Q: What does DFT (r2SCAN) give for CaRh6Ge3Sb (#187)?
A: The width of hyperbolic range is 0.00 eV and the mean interband ε2 from 800 to 2500 nm is 32.

Task: estimate the DFT (r2SCAN) result for SrGa2Sb2O7 (#155).
Answer: elastic constant (C11) 109 GPa, elastic constant (C12) 71.1 GPa, elastic constant (C13) 24.8 GPa, elastic constant (C33) 81.9 GPa, elastic constant (C44) 12.7 GPa and elastic constant (C14) 8.1 GPa

Task: estimate the r²SCAN+U+rVV10 result for Mn(NH2SO3)2·4H2O (#14).
Answer: net moment 0.19 μB per atom

Q: What does DFT (r2SCAN) give for Y2RuB6 (Pbam)?
A: The shear modulus is 189 GPa, the Young's modulus is 434 GPa, the Poisson ratio is 0.15, the density is 5.92 g/cm³, the hydrostatic bulk modulus is 205 GPa and the universal anisotropy index is 0.06.

Q: What does DFT (r2SCAN) give for Y3Ga4Ge2 (#12)?
A: The field gradient Vzz (Ge) is -2.17 ×10²¹ V/m², the field gradient's asymmetry (Ge) is 0.26, the quadrupole coupling size (Ge) is 10.3 MHz and the highest NQR line (Ge) is 1.70 MHz.

Task: estimate the r²SCAN+rVV10 result for BaLaCuTe2Se (#63).
Answer: hole mass (along a) 0.48 m_e, hole mass (along b) 0.79 m_e and hole mass (along c) 2.1 m_e

Task: estimate the r²SCAN+rVV10 result for AgInSnSe3 (Cmcm).
Answer: field gradient Vzz (Ag) -14.8 ×10²¹ V/m², field gradient's asymmetry (Ag) 0.08, field gradient Vzz (In) 11.4 ×10²¹ V/m², field gradient's asymmetry (In) 0.11, quadrupole coupling size (In) 213 MHz and highest NQR line (In) 35.5 MHz

Task: estimate the DFT (r2SCAN) result for NbVNi (#74).
Answer: states at the Fermi level per eV per atom of its element (Nb 4d) 1.09, states at the Fermi level per eV per atom of its element (V 3d) 1.28 and states at the Fermi level per eV per atom of its element (Ni 3d) 0.70

Task: estimate the r²SCAN+U shifted to the HSE06 gap result for axinite-(Fe) (Ca2FeAl2HSi4BO16).
Answer: refractive index at long wavelengths 1.67, electronic permittivity 2.80, refractive index at 589 nm 1.69, birefringence at long wavelengths 0.012, birefringence at 589 nm 0.013 and Abbe number 68
Measurements on it find a size of the birefringence of 0.01 (axinite, at 589 nm).

Q: What does hybrid DFT (HSE06) give for Ca10(AsO4)6S (#147)?
A: The theoretical least direct gap is 4.45 eV and the theoretical band gap with spin-orbit coupling is 4.42 eV.

Q: What does r²SCAN+U give for ZrVO4 (#12)?
A: The bulk over shear modulus is 2.96, the longitudinal sound speed is 6.94 km/s, the transverse sound speed is 3.35 km/s, the mean sound speed is 3.76 km/s, the Debye temperature is 475 K and the minimum lattice thermal conductivity is 1.4 W/(m K).

Task: estimate the DFT (r2SCAN) result for CaMg8Al4 (I4/mmm).
Answer: colour CIELAB (L*) 91, colour CIELAB (a*) 1, colour CIELAB (b*) -1 and colour CIELAB (C*) 1

Task: estimate the DFT (r2SCAN) result for Ru2TiIn (P4/mmm).
Answer: colour CIELAB (L*) 79, colour CIELAB (a*) -1, colour CIELAB (b*) 0.00 and colour CIELAB (C*) 1

Task: estimate the DFT (r2SCAN) result for SrPdCuZn (#160).
Answer: states at the Fermi level per eV per atom of its element (Sr 4d) 0.50, states at the Fermi level per eV per atom of its element (Pd 4d) 0.16, states at the Fermi level per eV per atom of its element (Cu 3d) 0.078 and states at the Fermi level per eV per atom of its element (Zn 3d) 0.011

Task: estimate the DFT (r2SCAN) result for La2CoPd (#38).
Answer: electrons per atom (filled shells, Co 3d) 7.8 and band centre from the Fermi level (filled shells, Co 3d) -1.60 eV

Q: What does DFT (r2SCAN) give for Y5Co2Ge (#140)?
A: The electrons per atom (filled shells, Y 4d) is 2.1, the band centre from the Fermi level (filled shells, Y 4d) is -1.62 eV, the electrons per atom (filled shells, Co 3d) is 7.8, the band centre from the Fermi level (filled shells, Co 3d) is -1.96 eV, the electrons per atom (filled shells, Ge 4s) is 1.4 and the band centre from the Fermi level (filled shells, Ge 4s) is -8.39 eV.